{"formula": "MnTaB4", "sg": "R3m", "case": "(0001)-plane biaxial strain: -1%", "xc": "PBEsol", "out-of-plane strain ε⊥ for the (0001) orientation [%]": 0.539}
{"formula": "VTi2Zr2N5", "sg": "R-3m", "case": "(0001)-plane biaxial strain: -1.6%", "xc": "PBEsol", "out-of-plane strain ε⊥ for the (0001) orientation [%]": 1.357}
{"formula": "PbGaTe", "sg": "R-3m", "case": "(0001)-plane biaxial strain: -0.5%", "xc": "rev-vdW-DF2", "out-of-plane strain ε⊥ for the (0001) orientation [%]": 0.262}
{"formula": "GaGe2SbTe5", "sg": "P3m1", "case": "(0001)-plane biaxial strain: -1.5%", "xc": "rVV10", "out-of-plane strain ε⊥ for the (0001) orientation [%]": 1.841}
{"formula": "ZrTiS2Se2", "sg": "P3m1", "case": "-3% biaxial strain in the (0001) plane", "xc": "PBE+D3(BJ)", "out-of-plane strain ε⊥ for the (0001) orientation [%]": 1.964}
{"formula": "β-tridymite silicon(IV) oxide", "case": "(0001)-plane biaxial strain: -1%", "xc": "PBEsol", "out-of-plane strain ε⊥ for the (0001) orientation [%]": 0.760}
{"formula": "ordered Mg0.5Zn0.5O", "sg": "P3m1", "case": "(0001)-plane biaxial strain: +3%", "xc": "PBEsol", "out-of-plane strain ε⊥ for the (0001) orientation [%]": -4.415}
{"formula": "GeBi2Sb2Te7", "sg": "P-3m1", "case": "(0001)-plane biaxial strain: -3.6%", "xc": "rev-vdW-DF2", "out-of-plane strain ε⊥ for the (0001) orientation [%]": 4.050}
{"formula": "ordered Na0.5Li0.5Te", "sg": "P6_3/mmc", "case": "(0001)-plane biaxial strain: -1.5%", "xc": "PBEsol", "out-of-plane strain ε⊥ for the (0001) orientation [%]": 0.383}
{"formula": "MgNaP", "sg": "P6_3mc", "case": "(0001)-plane biaxial strain: +2.25%", "xc": "LDA", "out-of-plane strain ε⊥ for the (0001) orientation [%]": -0.806}
{"formula": "Sc2GeSb2Se7", "sg": "P-3m1", "case": "(0001)-plane biaxial strain: -1.5%", "xc": "rev-vdW-DF2", "out-of-plane strain ε⊥ for the (0001) orientation [%]": 1.143}
{"formula": "SnAlCr4C2", "sg": "P-6m2", "case": "(0001)-plane biaxial strain: -2.4%", "xc": "PBEsol", "out-of-plane strain ε⊥ for the (0001) orientation [%]": 1.662}
{"formula": "Ta4SnSe10", "sg": "R3m", "case": "+2.4% biaxial strain in the (0001) plane", "xc": "PBE+D3(BJ)", "out-of-plane strain ε⊥ for the (0001) orientation [%]": -1.413}
{"formula": "ordered Si0.5Sn0.5", "sg": "R3m", "case": "(0001)-plane biaxial strain: -3%", "xc": "PBEsol", "out-of-plane strain ε⊥ for the (0001) orientation [%]": 1.446}
{"formula": "ordered GaP0.4As0.6", "sg": "R3m", "case": "(0001)-plane biaxial strain: -3%", "xc": "PBEsol", "out-of-plane strain ε⊥ for the (0001) orientation [%]": 1.449}
{"formula": "Cr5P4I4", "sg": "P3m1", "case": "(0001)-plane biaxial strain: +3%", "xc": "PBEsol", "out-of-plane strain ε⊥ for the (0001) orientation [%]": -2.139}
{"formula": "ordered CuAl0.25Ga0.75O2", "sg": "P-3m1", "case": "(0001)-plane biaxial strain: +2.4%", "xc": "PBE", "out-of-plane strain ε⊥ for the (0001) orientation [%]": -0.934}
{"formula": "WMoN2", "sg": "P-3m1", "case": "+2% biaxial strain in the (0001) plane", "xc": "PBE", "out-of-plane strain ε⊥ for the (0001) orientation [%]": -1.196}
{"formula": "Sn2CoMnO6", "sg": "R3", "case": "(0001)-plane biaxial strain: -1.2%", "xc": "PBEsol", "out-of-plane strain ε⊥ for the (0001) orientation [%]": 1.320}
{"formula": "Zn3Cd3MgSe7", "sg": "R3m", "case": "(0001)-plane biaxial strain: +3%", "xc": "PBEsol", "out-of-plane strain ε⊥ for the (0001) orientation [%]": -2.271}
{"formula": "ordered In0.75Ga0.25Se0.5S0.5", "sg": "P3m1", "case": "(0001)-plane biaxial strain: +1.5%", "xc": "PBE+D3(BJ)", "out-of-plane strain ε⊥ for the (0001) orientation [%]": -1.089}
{"formula": "Ni2Ti2N3F3", "sg": "R3", "case": "+1% biaxial strain in the (0001) plane", "xc": "PBE", "out-of-plane strain ε⊥ for the (0001) orientation [%]": -0.851}
{"formula": "In4P2NSb", "sg": "R3m", "case": "(0001)-plane biaxial strain: -0.5%", "xc": "r2SCAN", "out-of-plane strain ε⊥ for the (0001) orientation [%]": 0.315}
{"formula": "Al2Cu3Co2", "sg": "R3m", "case": "(0001)-plane biaxial strain: +1%", "xc": "PBEsol", "out-of-plane strain ε⊥ for the (0001) orientation [%]": -0.581}